Calculated properties

When a (001)-oriented ferroelectric PbTiO₃ film (P4mm) sandwiched between short-circuited ruthenium-terminated RuAl(001) electrodes (film of 16 cation layers, bottom termination TiO₂, top termination PbO, CsCl-structure RuAl electrodes matched to the film lattice, ideal abrupt interfaces, single-domain, P directed toward the bottom interface) is calculated with r2SCAN+rVV10 (remark: not checked against measurements; the electrode is strained by up to 8.0%; carriers spilled into the film in r2SCAN+rVV10, so barriers and fields reflect a pinned band edge, not the interface), the thickness-direction zero-field polarization of the structure midway through the film is 83.1 μC/cm2 and the electric displacement D at the film center is 82.0 μC/cm2. We ran r2SCAN+rVV10 on a tetragonal P4mm KNbO₃(001) ferroelectric capacitor with Au(001) electrodes under short-circuit boundary conditions (16 cation planes thick, NbO₂ bottom and KO top terminations, fcc Au coherently strained to the film, atomically sharp monodomain model, upward polarization (toward the top interface)) (remark: not checked against measurements; a band edge is near the Fermi level in r2SCAN+rVV10, so carriers may spill into the film) and found that its thickness-direction zero-field polarization of the structure midway through the film is 44.7 μC/cm2. When a RuAl/Hf₀.₅Zr₀.₅O₂/RuAl capacitor (polar Pca2_1 (001) film, (110) electrodes, short-circuited) (10 cation layers thick, ordered alloy, CsCl-type RuAl strained to match the film, abrupt interfaces, single domain, polarization relative to cubic fluorite) is calculated with r2SCAN+rVV10 (remark: not checked against measurements), the zero-field out-of-plane polarisation of the structure at the film centre, referenced to the cubic fluorite phase is 54.7 μC/cm2, the electric displacement D at the film center is 54.8 μC/cm2, the strain normal to the interface at the film's mid-thickness, taking bulk with the same in-plane lattice as zero is -0.1 % and the bulk ⟨Δz⟩ (mean out-of-plane polar cation–anion offset) is 0.29 angstrom. When a shorted capacitor of wurtzite Al0.86Sc0.14N (0001) between MoSi2(110) electrodes (8 cation planes thick, ordered alloy with zigzag chains of the rarer cation, tetragonal MoSi2 strained to fit the film, abrupt single-domain model) is calculated with r2SCAN+rVV10 (remark: not checked against measurements; the electrode is strained by up to 7.5%; an electrode reconstructed), the P_z(mid-film structure) − P_z(layered hexagonal) at zero field is 124.7 μC/cm2, the electric displacement D at the film center is 125.4 μC/cm2 and the strain normal to the interface at the film's mid-thickness, taking bulk with the same in-plane lattice as zero is 0.2 %. When a wurtzite-phase Al₀.₆₇Sc₀.₃₃N (0001) layer between two grounded Ru (0001) contacts (8 cation planes thick, ordered alloy with zigzag chains of the rarer cation, hcp Ru strained to fit the film, abrupt single-domain model, with 1 N added for each outermost cation at its top interface, polarized toward the top interface) is calculated with r2SCAN+rVV10 (remark: not checked against measurements), the P_z(mid-film structure) − P_z(layered hexagonal) at zero field is 109.5 μC/cm2, the electric displacement D at the film center is 110.8 μC/cm2, the strain normal to the interface at the film's mid-thickness, taking bulk with the same in-plane lattice as zero is 0.5 % and the bulk ⟨Δz⟩ (mean out-of-plane polar cation–anion offset) is 0.50 angstrom. When the TiN/o-Hf₀.₅Zr₀.₅O₂/TiN stack in short circuit ((001)-oriented Pca2_1 film, Ti-terminated (111) electrodes) (8 cation planes thick, ordered alloy, rock-salt TiN strained to fit the film, single domain, polarization counted from cubic fluorite, with Ge in place of all the outermost cations at its top interface, polarized away from the top interface) is calculated with r2SCAN+rVV10 (remark: not checked against measurements; an interface reacted; the film became distorted at an interface), the zero-field out-of-plane polarisation of the structure at the film centre, referenced to the cubic fluorite phase is 32.8 μC/cm2, the electric displacement D at the film center is 27.8 μC/cm2 and the strain normal to the interface at the film's mid-thickness, taking bulk with the same in-plane lattice as zero is 0.5 %. When a ferroelectric Pca2_1 Hf₀.₅Zr₀.₅O₂(111) film sandwiched between Ru(0001) electrodes under short-circuit conditions (6 cation planes thick, ordered alloy, hcp Ru strained to fit the film, abrupt single-domain model, polarization counted from cubic fluorite, with Zr in place of all the outermost cations at its top interface, polarized toward the top interface) is calculated with r2SCAN+rVV10 (remark: not checked against measurements), the zero-field out-of-plane polarisation of the structure at the film centre, referenced to the cubic fluorite phase is 35.4 μC/cm2, the electric displacement D at the film center is 36.3 μC/cm2, the strain normal to the interface at the film's mid-thickness, taking bulk with the same in-plane lattice as zero is 0.0 % and the bulk ⟨Δz⟩ (mean out-of-plane polar cation–anion offset) is 0.17 angstrom. We ran r2SCAN+rVV10 on the ZrN/o-ZrO₂/ZrN stack in short circuit ((001)-oriented Pca2_1 film, N-terminated (111) electrodes) (8 cation planes thick, rock-salt ZrN strained to fit the film, single domain, polarization counted from cubic fluorite) (remark: not checked against measurements; the electrode is strained by up to 6.2%; an electrode reconstructed; an interface reacted) and found that its zero-field out-of-plane polarisation of the structure at the film centre, referenced to the cubic fluorite phase is 46.0 μC/cm2, its electric displacement D at the film center is 44.1 μC/cm2 and its strain normal to the interface at the film's mid-thickness, taking bulk with the same in-plane lattice as zero is 0.0 %.